Computed values

compound  space group  system  functional  remark  result
o-Hf0.5Zr0.5O2 (Pbcn)  -  -1% biaxial strain relative to the polar phase's (001) plane, lowest-energy orientation for this phase, one Hf16Zr16O64 SQS cell  r2SCAN  not checked against measurements  energy relative to the polar Pca21 film 38.8 meV per formula unit
sinoite (N2OSi2)  -  substitutional Mo impurity at the Si site (MoSi)  DD-RSH-CAM  less sure for a partly filled d or f shell; the host's gap may be too wide  transition level above valence band (+2/+1) 1.55 eV; transition level below conduction band (+2/+1) 6.55 eV; transition level above valence band (+1/0) 2.97 eV; transition level below conduction band (+1/0) 5.14 eV; transition level above valence band (0/-1) 5.65 eV; transition level below conduction band (0/-1) 2.45 eV
electron-induced heterolysis SiH(NCO) → SiH⁺ + NCO⁻ in the gas phase  -  -  B2GP-PLYP-D3(BJ)//ωB97X-D3(BJ)  not checked against measurements  thermochemical threshold energy at 0 K 9.06 eV
amorphous multicomponent oxide with In, Ga and Zn cations in a mole ratio of 5:1:3  -  Zn atom (neighbours O at 1.89, 1.90 and 1.90 Å; nearest metal Zn at 3.06 Å; 2.28 Å from the defect) at an O vacancy (charge +2; the missing O was bonded to 2 In and 2 Zn; nearest metals Zn at 2.3 Å, In at 2.6 Å, Zn at 2.8 Å, In at 2.8 Å and Ga at 3.1 Å)  HSE06 ΔSCF on r2SCAN geometries  not checked against measurements; a learned potential made the glass; includes a lasting rearrangement of the glass; without the cell's charged background, about 0.2 eV higher per unit of positive charge  core-level Zn 2p binding-energy shift (relative to its element's mean in the defect-free film) 1.30 eV
CH3C* dissociation to CH2C* + H* on the NiAl(110) surface exposing both Al and Ni  -  -  r2SCAN+rVV10//rev-vdW-DF2  not checked against measurements  reaction energy (each species adsorbed separately) 0.12 eV
interstitial H in the GeO2/Ge(001) interface region  -  2.4 Å into the amorphous GeO2 from interface 1, bonded to 1 O at charge +1, bonded to 1 O at charge -1, Fermi level at the VBM of Ge, against H2 molecules  r2SCAN  one site in one model; its depth differs with its charge; not checked against measurements  formation energy (charge +1) 0.06 eV
F segregant at the Ti-terminated Rh(111)/TiN(111) coincidence interface  -  1 solute per 1.00 nm², 16:13 surface unit cell match, twist angle 13.9°, TiN strain -0.4% and -0.4%  r2SCAN  not checked against measurements; an idealized interface, with no sites tried inside the TiN; the conductor would break within itself first  free-surface segregation energy from a substitutional site in bulk Rh (negative if bound) (solute on the Rh fracture surface) -3.73 eV
Si vacancy near the heterointerface of Si0.5Ge0.5 coherently grown on Si(001)  -  d = 2.0 Å into Si from interface 1, 4 bonded Si neighbours  r2SCAN  one site in one model; a nearby site is lower; a lower state of another sort isn't counted; the same calculation in HSE06 missed its lab check  transition level above valence band of Si0.5Ge0.5 (0/-2) 0.03 eV
gas-phase dissociative electron attachment e⁻ + Zr(OMe)4(OH2) → Zr(OMe)4⁻ + H2O  -  -  r2SCAN-D4//ωB97X-D3(BJ)  not checked against measurements  thermochemical threshold energy at 0 K 0.77 eV
a-HfO2 with a surface OH coverage of 6.7 per nm²  -  reaction [C6H13S]* + HfCp(NMe2)3 → NMe2* + [C6H13S]Hf(C5H5)(NMe2)2 (HfCp(NMe2)3 = (cyclopentadienyl)tris(dimethylamido)hafnium) at a full inhibitor layer of hexanethiol (bound by HexSH + OH* → C6H13S* + H2O; 4.2 per nm²), less one molecule per cell,, in-plane cell area 1.19 nm², pressure of the gas 10 Pa  transition-state theory on HSE06-D3(BJ)//r2SCAN+rVV10  not checked against measurements; from a constrained structure, not a true saddle; one patch of a glass that a learned potential made; with estimated vibrations  log10 of the net rate per site in s⁻¹, ignoring competing reactions (150 °C) -17.2; log10 of the net rate per site in s⁻¹, ignoring competing reactions (250 °C) -15.3; log10 of the net rate per site in s⁻¹, ignoring competing reactions (350 °C) -14.0
Si-substituted Pca2₁ ZrO2, 6.25% of cation sites  -  (111)-oriented film, ε = -2% (biaxial), one Zr30Si2O64 special quasirandom structure, monodomain, x1 along the long cell axis, x3 along P referenced to fluorite  r2SCAN+rVV10  not checked against measurements; the polar phase is strongly distorted  piezoelectric constant e33 -2.50 C/m²; piezoelectric constant e31 -0.58 C/m²; piezoelectric constant e32 -2.31 C/m²; piezoelectric constant e15 -0.07 C/m²; piezoelectric constant e24 1.28 C/m²
β-Si3N4  P63/m  C on Si's site next to P on Si's site, charge -3, C1 symmetry  r2SCAN  the defect has a further local mode, which wasn't calculated; further local modes may be missing  bond length P-N (the shortest at the defect) 1.527 Å; mean distance from C to 2 N neighbours (for the defect's C) 1.519 Å; net spin moment 0 μB
Mg in place of one Si atom 0.4 Å below the Si-terminated NbSi2(10-12) surface  -  -  BEEF-vdW on rescaled rev-vdW-DF2 geometries  the same calculation in rev-vdW-DF2 missed its lab check on pure metals  substitution energy (Mg taken from solid Mg, Si returned to solid Si) 0.58 eV; segregation energy (from the like site 4.1 Å deep, negative if this site is favored) -1.06 eV
B2 IrSc  Pm-3m, cubic  relaxed using the r2SCAN functional  HSE06  -  ballistic conductance per area (across the (001) plane) 0.170 ×10¹⁵ S/m²; ballistic conductance per area (across the (110) plane) 0.181 ×10¹⁵ S/m²; ballistic conductance per area (across the (111) plane) 0.178 ×10¹⁵ S/m²
hydrogen interstitial (H_i) in a-In-Ga-Zn-O with In:Ga:Zn = 2:1:1  -  -  HSE06  a learned potential made the glass; not checked against measurements; the RPA puts such levels lower in energy; some of its traps are shallow in r2SCAN, and may ionise in a larger cell  standard deviation over samples of the transition level (+1/-1, between each charge's most stable site) 0.18 eV
Ge-substituted Pca2₁ ZrO2, 6.25% of cation sites  -  stress-free, one Zr30Ge2O64 SQS, monodomain, 1 = long axis, 3 = polarization direction with fluorite as the nonpolar reference  PBEsol  not checked against measurements  elastic constant C11 304 GPa; elastic constant C22 360 GPa; elastic constant C33 367 GPa; elastic constant C23 128 GPa; elastic constant C13 99 GPa; elastic constant C12 119 GPa
surface reaction CHNH_ads → CH_ads + NH_ads on tetragonal WSi2(112), Si termination  -  -  rev-vdW-DF2  not checked against measurements; the surface itself rearranges  reaction energy (each species adsorbed separately) -1.17 eV
diamond-cubic Ge  -  vacancy–C complex (VGe–CGe), total magnetic moment 2 μB for q = -2 and 1 μB for q = -3  r2SCAN  the spin is unsure; depends on the cell's size; one charge would lose its carrier to a band; such values missed their lab check  relaxation energy (charge -2, from the geometry of charge -3) 0.04 eV; Huang Rhys factor (charge -2, from the geometry of charge -3) 3.1; effective phonon energy (charge -2, along the -2/-3 configuration coordinate) 13 meV; relaxation energy (charge -3, from the geometry of charge -2) 0.05 eV; Huang Rhys factor (charge -3, from the geometry of charge -2) 3.3; effective phonon energy (charge -3, along the -2/-3 configuration coordinate) 14 meV
SrNbO3(001)/wz-Al0.67Sc0.33N(0001)/SrNbO3(001) heterostructure in short circuit with SrO electrode termination at both interfaces  -  8 cation planes thick, ordered alloy with zigzag chains of the rarer cation, cubic perovskite SrNbO3 strained to fit the film, abrupt single-domain model  RPBE on r2SCAN+rVV10 geometries  not checked against measurements; an electrode reconstructed; carriers spilled into the film in r2SCAN+rVV10, so barriers and fields reflect a pinned band edge, not the interface  out-of-plane electric field in the film (negative if it opposes the polarization) -12.7 MV/cm
C5Cl2La4  C2/m, monoclinic  r²SCAN geometry, b < c < a setting  r2SCAN + spin-orbit coupling + Boltzmann transport with a constant mean free path  the same calculation in r2SCAN missed its lab check  ordinary weak-field Hall coefficient at 295 K (negative if electron-like) (averaged over directions) -4.16 ×10⁻¹⁰ m³/C
amorphous silicon oxycarbide with 9% C and no H (modelled as Si42C10O64)  -  one CH4 molecule, at one cell's bottleneck, in a ring of 8 Si, 2 C and 6 O atoms, centred 1.42 Å from the nearest atom of the undisturbed glass, closest contact H to O 2.03 Å  transition-state theory on r2SCAN+rVV10  not checked against measurements; the glass is a bond-switching model; uncertain by an order of magnitude or more; a real film may be far more permeable  log10 of the permeability in mol/(m s Pa) (that cell's, dilute gas, 200 °C) -65.2; log10 of the permeability in mol/(m s Pa) (that cell's, dilute gas, 400 °C) -50.5; log10 of the permeability in mol/(m s Pa) (that cell's, dilute gas, 900 °C) -35.6
zincite (OZn)  -  substitutional As impurity at the O site (AsO), charge +1, spin 1, about C1 symmetry, nucleus: O with 4 Zn at 1.92 to 1.99 Å, 3.31 Å from the atom with the most spin  HSE06  -  net p spin on the atom (in its PAW sphere) 0.041 electrons
near-interface Si dangling bond (back bonds: 2 N, 1 O) in Si2N2O on Si(001)  -  3.5 Å into the amorphous Si2N2O from interface 1, total charge 0, reaction: Si• + H2O → Si-OH + H  RPBE  one path at one site in one model; the released atom ends up bonded, not free; not checked against measurements  energy of the initial state relative to the neutral dangling bond alone and H2O in the gas 0.56 eV; energy of the transition state relative to the neutral dangling bond alone and H2O in the gas 1.67 eV; energy of the final state relative to the neutral dangling bond alone and H2O in the gas 0.51 eV
bare (0001)-oriented ruthenium surface  -  Si atom (in C8H20N2Si; bonded to 2 N, and to 2 Ru of the surface) of reacted SiH2(NEt2)2 (split into C8H20N2Si (on Ru) and 2 × H (on Ru)), at a coverage of 0.63/nm²  RPBE ΔSCF on r2SCAN+rVV10 geometries  its lab check passed, but had no case like this; other products may be lower  core-level Si 2p3/2 binding energy (from the Fermi level, calibrated to one measured line) 100.27 eV
single Ni atom on freestanding graphene with a divacancy reconstructed into three pentagons and three heptagons  -  adatom at its adsorption site, supercell with 70 sheet atoms  r2SCAN+rVV10  -  work function (on the atom's side) 4.30 eV
polar o-phase Hf0.5Zr0.5O2 (Pca2_1) doped with Ca on 3.12% of cation sites, with 1.56% of the O sites vacant for charge compensation and a further 3.12% vacant uncompensated  -  stress-free, Zr16Hf15CaO61 SQS supercell, one configuration  PBEsol  not checked against measurements  Hill bulk modulus 208 GPa; Hill shear modulus 98 GPa
amorphous InGaZnO4 of low density (4.75 g/cm³)  -  Zn atom (bonded to 3 O at 1.87 to 1.89 Å), defect-free, quenched sample 8  r2SCAN  such values missed their lab check; a learned potential made the glass  quadrupole coupling C_Q of ⁶⁷Zn 54.2 MHz; field-gradient asymmetry η 0.14
fluorine-terminated m-HfO2(-111) with a F surface density of 18.3 nm⁻²  -  reaction Hf* + 4 F* + 3 HCl(g) → Hf vacancy + HfFCl3(g) + 3 HF(g) at a top Hf atom (originally bonded to already come out onto the surface, 6.3 Å from its site, and has 6 F), rebuilt surface, 1.31 nm² simulation cell  rev-vdW-DF2//r2SCAN+rVV10  r2SCAN+rVV10 missed its lab check on which materials etch; the surface has many rebuilt forms, and lower ones may exist; the surface is metastable, as it has a lower form  overall reaction energy per atom removed 2.88 eV
indium gallium oxide (amorphous, 1 In per 1 Ga)  -  In atom (with a share of the trapped electrons; neighbours O at 2.08, 2.09, 2.16 and 2.20 Å; nearest metal In at 2.93 Å; 2.3 Å from the defect) at an O vacancy (charge 0; the missing O was bonded to 2 In and 1 Ga; nearest metals In at 1.8 Å, In at 2.3 Å, Ga at 3.0 Å, Ga at 3.1 Å and Ga at 3.3 Å)  r2SCAN  a learned potential made the glass  gain of s electrons in the atom's sphere (relative to the same atom without the defect) 0.04
amorphous SiO2 with 4.1 OH per nm²  -  etch step (*O)2SiF2 + HCOOH(g) → (*O)SiF2(OCHO) + *OH (HCOOH breaking the Si-O back bond; once the site has reacted with 1 HF), at the Si that starts bonded to F at 1.57, F at 1.58, O at 1.60 and O at 1.61 Å, whose 1.61 Å bond breaks, 1.45 nm² cell  r2SCAN+rVV10  one patch of a glass that a learned potential made; one site of one small amorphous model; the surface is metastable, as it has a lower form  length of the new Si-O bond in the product 1.64 Å; length of the new O-H bond in the product 0.98 Å
organosilicate glass (SiCOH) with two methyl groups to three Si (modelled as Si27C18O45H54)  -  reaction Si-CH3 + HCl → Si-Cl + CH4 of one molecule with one Si-CH3 bond, at one 1.84 Å bond picked for a low transition state, with the attacked Si bonded to 3 O and 1 C, and the leaving C to 3 H and 1 Si at angles of 109°, 112° and 112° to the bond  PBE0-D3(BJ) on r2SCAN+rVV10 geometries  the same calculation in r2SCAN+rVV10 missed its lab check on reaction energies; the glass is a bond-switching model  reaction energy (from the free gas and the empty glass, with the by-product removed to the gas, negative if favourable) -1.07 eV
cubic AsGa  -  substitutional Sn impurity at the As site (SnAs), 1E20 defects/cc, defect charge -1, free-carrier scattering off  r2SCAN + T-matrix and Boltzmann transport  this method missed its lab check on dopants that give free carriers; the defect's scattering is probably a little low  lattice thermal conductivity at 300 K (free paths limited by boundaries to 20 nm) 6.08 W/(m K); lattice thermal conductivity at 300 K (free paths limited by boundaries to 100 nm) 12.5 W/(m K); lattice thermal conductivity at 300 K (free paths limited by boundaries to 1000 nm) 22.4 W/(m K)